Computed values

HSE06 run on Ba2P [Pnnm] finished: G_VRH = 10.13 GPa, Hill Young's modulus E_H = 26.67 GPa, ν_VRH = 0.316, polycrystalline longitudinal sound velocity = 3.210 km s⁻¹, v_t (polycrystal) = 1.664 km s⁻¹, Debye temperature Θ_D from the average sound velocity = 154.5 K
MACE-MPA-0 (machine-learned potential) run on Sc4Pd3PtZn2 [Cm] finished: G_VRH = 27.26 GPa, Hill Young's modulus E_H = 74.62 GPa, maximum zone-centre vibrational frequency of the computational cell = 234.5 cm-1, energy relative to the composition-weighted average of Sc₂Pd₂Zn and Sc₂Pt₂Zn in their Immm forms = -5.18 meV atom⁻¹, ν_VRH = 0.369, polycrystalline longitudinal sound velocity = 4.200 km s⁻¹
PET-MAD-S 1.6 (machine-learned potential) run on cubic Sr₄PoS₃ [Pm3̄m] finished: G_VRH = 30.97 GPa, Hill Young's modulus E_H = 76.18 GPa, maximum zone-centre vibrational frequency of the computational cell = 190.6 cm-1, energy relative to the composition-weighted average of SrPo and SrS in their Fm3̄m forms = 117.1 meV atom⁻¹, ν_VRH = 0.230, polycrystalline longitudinal sound velocity = 4.461 km s⁻¹
PET-MAD-S 1.6 (machine-learned potential) run on Sc6As2PSe3 [C2/m] finished: G_VRH = 53.84 GPa, Hill Young's modulus E_H = 133.3 GPa, maximum zone-centre vibrational frequency of the computational cell = 293.0 cm-1, energy relative to the composition-weighted average of Sc₂AsSe and Sc₂PSe in their P4/mmm forms = -1.410 meV atom⁻¹, ν_VRH = 0.238, polycrystalline longitudinal sound velocity = 5.757 km s⁻¹
MACE-MPA-0 (machine-learned potential) run on cubic SrLu₂S₄ [Fd3̄m] finished: G_VRH = 13.44 GPa, Hill Young's modulus E_H = 37.42 GPa, C11 = 67.63 GPa, C12 = 52.63 GPa, C44 = 19.86 GPa, ν_VRH = 0.392
PBEsol run on monoclinic MgMn₃SeSTe₂ [Pm] (remark: not the ground state) finished: G_VRH = 11.18 GPa, Hill Young's modulus E_H = 30.61 GPa, largest local magnetic moment (spin contribution) = 4.296 Bohr magnetons, ν_VRH = 0.368, polycrystalline longitudinal sound velocity = 3.535 km s⁻¹, v_t (polycrystal) = 1.613 km s⁻¹
SevenNet-0+D3(BJ) (machine-learned potential) run on monoclinic BiSb₃SSeTe₄ [Cm] finished: G_VRH = 10.59 GPa, Hill Young's modulus E_H = 29.09 GPa, maximum zone-centre vibrational frequency of the computational cell = 205.2 cm-1, energy relative to the composition-weighted average of Sb₄SSeTe₄ and Bi₄SSeTe₄ in their Cm forms = 5.494 meV atom⁻¹, ν_VRH = 0.374
PET-MAD-S 1.6 (machine-learned potential) run on cubic Ti₃W₅ [Im3̄m] finished: G_VRH = 60.41 GPa, Hill Young's modulus E_H = 165.2 GPa, C11 = 273.9 GPa, C12 = 174.4 GPa, C44 = 68.79 GPa, ν_VRH = 0.367
rVV10 run on Cd4BrCl7 [Pm] finished: G_VRH = 10.63 GPa, Hill Young's modulus E_H = 27.82 GPa, maximum zone-centre vibrational frequency of the computational cell = 228.7 cm-1, energy relative to the composition-weighted average of CdBr₂ and CdCl₂ in their R3̄m forms = 1.988 meV atom⁻¹, ν_VRH = 0.309
PET-MAD-S 1.6 (machine-learned potential) run on tetragonal B₄P₂AsSb [P4̄m2] finished: G_VRH = 123.5 GPa, Hill Young's modulus E_H = 287.0 GPa, C11 = 318.2 GPa, C12 = 32.54 GPa, C13 = 72.77 GPa, C33 = 281.9 GPa
PET-OMAD-S (machine-learned potential) run on rhombohedral ordered BaGa₀.₅Al₀.₅ [R3m] finished: G_VRH = 27.83 GPa, Hill Young's modulus E_H = 58.46 GPa, C11 = 51.57 GPa, C12 = 5.41 GPa, C13 = 1.92 GPa, C33 = 75.42 GPa
MACE-MPA-0 (machine-learned potential) run on Hf3ZrB4 [Cm] finished: G_VRH = 124.3 GPa, Hill Young's modulus E_H = 300.6 GPa, maximum zone-centre vibrational frequency of the computational cell = 514.2 cm-1, energy relative to the composition-weighted average of HfB and ZrB in their Cmcm forms = 3.544 meV atom⁻¹, ν_VRH = 0.209, polycrystalline longitudinal sound velocity = 5.601 km s⁻¹